Compound & Symmetry & Functional & Magnetic moment [μB/atom] \\
\hline
cadmium iron oxide (CdFe2O4) & I4_1/amd & r2SCAN & 0.00 \\